DFT results

We ran r2SCAN+SOC on a (010)-oriented surface of Sc$_{2}$InN$_{3}$ in Pmmn (6.8 Å thick) and found that its CBM depth below vacuum is 2.5 eV. We ran TASK on a (111)-oriented surface of Cs$_{2}$PoAt$_{6}$ in Fm$\bar{3}$m (20.7 Å thick) and found that its CBM depth below vacuum is 3.7 eV. We ran LDA on a (001)-oriented surface of tetragonal yttrium niobate in I4$_{1}$/a (13.6 Å thick) and found that its CBM depth below vacuum is 3.8 eV. We ran r2SCAN+D3(BJ)-ATM on a (100)-oriented surface of Cu$_{2}$HfS$_{3}$ in P2$_{1}$/m (6.0 Å thick) and found that its CBM depth below vacuum is 4.1 eV. We ran PBEsol on a (11$\bar{2}$0)-oriented surface of Mg$_{2}$Cd$_{3}$Se$_{3}$Te$_{2}$ in R3m (6.6 Å thick) and found that its CBM depth below vacuum is 3.8 eV. When a (110)-oriented surface of cubic magnesium peroxide (6.8 Å thick) is calculated with r2SCAN+D3(BJ)-ATM, the CBM depth below vacuum is 2.4 eV. When a (11$\bar{2}$0)-oriented surface of YScCSe in R3m (8.9 Å thick) is calculated with r2SCAN, the CBM depth below vacuum is 3.1 eV. We ran HSE06 on a (100)-oriented surface of sodium iodate (NaIO$_{3}$) in Pnma (9.6 Å thick) and found that its CBM depth below vacuum is 2.8 eV. When a (010)-oriented surface of MgCdZn$_{3}$Te$_{5}$ in Imm2 (8.8 Å thick) is calculated with HSE06, the CBM depth below vacuum is 3.2 eV. When a (010)-oriented surface of La$_{3}$ScO$_{6}$ in Amm2 (9.3 Å thick) is calculated with PBEsol, the CBM depth below vacuum is 1.8 eV. We ran rVV10 on a 2D sheet of SbSeCl in P6$_{3}$mc (1-layer) (remark: doubtful) and found that its CBM depth below vacuum is 5.6 eV. When neutral antisite aluminum on the gallium sublattice in a sheet of GaAlSe$_{3}$ (cell size N$_{atoms}$ = 60) is calculated with HISS, the CBM depth below vacuum is 3.8 eV.